First-principles data

| crystal | space group | case | experiment | functional | remark | result |
|---|---|---|---|---|---|---|
| LaYAg<sub>2</sub> | Fm-3m, No. 225 | (110) surface, 13.0 Å film | - | r²SCAN+SOC | - | density of states within about 0.2 eV of the Fermi level 0.882 states/eV per atom |
| Ga<sub>7</sub>AlSe<sub>5</sub>S<sub>3</sub> | P3m1, No. 156 | neutral antisite S on the Se sublattice (site 5 of 5), 48-atom cell | - | rVV10 | - | computed widest gap near the Fermi level 0.715 eV; computed gap between filled and empty levels 0.715 eV |
| FeCo<sub>2</sub> | C2/m, No. 12 | (001) surface, 4.0 Å film | - | DFT-HSE06 | - | magnetic moment 2.31 μB per atom |
| K<sub>2</sub>CaSn<sub>2</sub>S<sub>4</sub> | C2/m, No. 12 | neutral S vacancy (5-fold site), 27-atom cell | - | DFT-HSE06 | - | computed widest gap near the Fermi level 1.594 eV; computed gap between filled and empty levels 1.594 eV |
| Lu2Cu2SrPbSe6 | Amm2 | - | - | DFT (LDA) | doubtful: it includes the strain energy of another functional's geometry | energy of mixing from LuCuPbSe3 and LuCuSrSe3 in the Cmcm structure -0.605 meV/atom |
| chalcopyrite CdGeP2 | I-42d | - | formation enthalpy = -97.2 kJ/mol, or -0.252 eV/atom | DFT (LDA) | - | formation energy -0.07 eV per atom |
| Ca<sub>4</sub>Ga<sub>2</sub>Al | R-3m, No. 166 | - | - | DFT-r2SCAN | - | lattice constant a 5.161 Å; lattice constant c 25.35 Å |
| Ti<sub>3</sub>Mo<sub>2</sub>Pt | Cmmm, No. 65 | (010) surface, 13.2 Å film | - | DFT-r2SCAN | - | surface energy 2.26 J/m² |
| Pt<sub>3</sub>TiTeSe<sub>7</sub> | Cm, No. 8 | isolated sheet, 2 layers | - | rev-vdW-DF2 | doubtful | electron affinity 5.46 eV |
| ilmenite-type ZnSnO<sub>3</sub> | - | substitutional Be on the Sn site, 1 in 8 | - | DFT-r2SCAN | - | lattice constant a 5.197 Å; lattice constant c 14.30 Å; mean distance from the doped site to its 6 nearest neighbours 2.297 Å; change in volume per atom -2.159 % |
| ScZr<sub>2</sub>Ni<sub>2</sub> | P4/mbm, No. 127 | (101) surface, 10.4 Å film | - | DFT-HSE06 | - | computed band gap 0.00 eV |
| K<sub>2</sub>HgTe<sub>2</sub> | C2/m, No. 12 | (010) surface, 14.1 Å film | - | DFT-HSE06 | - | mean distance to the nearest neighbour 2.989 Å; distance between the film's outermost nuclei 10.87 Å; shortest distance between two atoms 2.610 Å |
| Sr4OCl6 | P63mc | neutral He interstitial, 44-atom cell | - | DFT-HSE06 | - | largest shift of a host atom 0.043 Å |
| InSe<sub>2</sub> | C2/m, No. 12 | isolated sheet, 3 layers | - | DFT (LDA) | - | electron affinity 5.54 eV |
| CoMg<sub>2</sub>In<sub>2</sub> | P4/mmm, No. 123 | - | - | LAK | - | formation energy 0.28 eV per atom |
| WCo<sub>4</sub>NiSi<sub>9</sub> | R3m, No. 160 | neutral Si vacancy (site 5 of 9), 45-atom cell | - | AM05 | - | density of states within about 0.4 eV of the Fermi level 0.320 states/eV per atom |
| InGaS3 | P61 | neutral S vacancy (site 1 of 3), 30-atom cell | - | DFT-HSE06 | - | mean outward shift of the defect site's first shell of neighbours -0.148 Å; largest shift of a host atom 0.675 Å |
| Zn<sub>2</sub>SnSiP<sub>4</sub> | I-4, No. 82 | substitutional Pb on the Si site, 1 in 5 | - | DFT-r2SCAN | - | substitution energy 1.40 eV |
| Co<sub>2</sub>Pt<sub>6</sub>Ni | Fmmm, No. 69 | neutral Pt vacancy (next to 3 Co, 1 Ni and 8 Pt), 27-atom cell | - | HLE17 | - | density of states within about 0.4 eV of the Fermi level 0.711 states/eV per atom; spin polarisation near the Fermi level -41.28 %; net spin moment of the cell 19.89 μB; largest spin moment on one atom 2.180 μB |
| Ba<sub>7</sub>GaBi<sub>2</sub>O<sub>2</sub> | I4/mmm, No. 139 | - | - | DFT-PBEsol | - | formation energy -1.33 eV per atom |
| RbLiZnSe<sub>2</sub> | I-4m2, No. 119 | neutral antisite Zn on the Li sublattice, 25-atom cell | - | r²SCAN+D3(BJ)-ATM | - | computed widest gap near the Fermi level 2.520 eV; computed gap between filled and empty levels 0.000 eV |
| thortveitite-type Ca<sub>2</sub>As<sub>2</sub>O<sub>7</sub> | - | substitutional Sn on the As site, 1 in 6 | - | WC | doubtful: it includes the strain energy of another functional's geometry | substitution energy 1.51 eV |
| Sc5O2 | P-1 | Mo substituting for Sc (site 3 of 3), 1 in 20 | - | DFT-r2SCAN | - | density of states within about 0.4 eV of the Fermi level 0.874 states/eV per atom |
| Hf<sub>2</sub>Zr<sub>2</sub>VN<sub>5</sub> | C2/m, No. 12 | - | - | DFT-r2SCAN | - | computed band gap 0.00 eV |
| YNi<sub>2</sub>Ga | - | (11-20) surface slab, about 12 Å thick (on the ordered crystal's own axes), with Al for the outermost Ga | - | DFT-r2SCAN | - | work function 4.17 eV |
| LaSc<sub>5</sub>Al<sub>4</sub> | P4/mmm, No. 123 | substitutional Sr on the La site, 1 in 4 | - | PET-OMat-S (machine-learned potential) | - | substitution energy 0.82 eV |
| Ba<sub>2</sub>CuNi<sub>3</sub>P<sub>8</sub> | P-4m2, No. 115 | - | - | PET-OMat-S (machine-learned potential) | - | transverse speed of sound in a polycrystal 2.755 km/s; elastic Debye temperature 349.5 K |
| HfPdSb | Pnma, No. 62 | - | - | PET-MAD-S 1.6 (machine-learned potential) | - | volume 19.3 Å³ per atom |
| La3B4 | Immm | (100) surface, 7.9 Å film | - | DFT-HSE06 | doubtful: it includes the strain energy of another functional's geometry | surface energy 1.46 J/m² |
| BiSb<sub>7</sub>S<sub>12</sub> | Pm, No. 6 | - | - | PET-OMAD-S+D3(BJ) (machine-learned potential) | - | shear modulus (Hill average) 27.11 GPa; Young's modulus (Hill average) 68.25 GPa; highest zone-centre vibration of the computed cell 314.7 cm⁻¹; energy of mixing from Sb2S3 and Bi2S3 in the Pnma structure 1.049 meV/atom; Poisson's ratio (Hill average) 0.259 |
| NaAuI<sub>4</sub>O<sub>12</sub> | P1, No. 1 | substitutional Ti on the I site (site 2 of 4), 1 in 8 | - | vdW-DF2 | - | computed gap between filled and empty levels 0.387 eV |
| Ga6P2As3Sb | Pmm2 | Cd substituting for Ga (site 1 of 4), 1 in 12 | - | r²SCAN+SOC | doubtful | substitution energy 1.07 eV |